DFT-r2SCAN gives cubic Zn3Ni2Si in No. 227 a formation energy per atom of -0.33 eV atom⁻¹.

HSE06+D3 predicts that monoclinic Hg3SeS2 in No. 9 has a calculated direct band gap of 0.22 eV, a calculated E_g (with SOC) of 0.19 eV, a density ρ of 7.94 g/cm3 and an E_hull (compound itself excluded from the hull) of 9 meV atom⁻¹.

r²SCAN+rVV10 gives an orthorhombic Y2LaTe4(130) slab in No. 63 a work function of 3.17 eV.

DFT-PBEsol predicts that the (001) surface of ZrVGe in I4/mmm has a surface energy σ of 1.92 J/m².